Computed values

According to r2SCAN, Y2Ir3Ga3 (Im-3m) (spin polarisation off) has a shear modulus of elasticity of 52 GPa and an E-modulus of 134 GPa.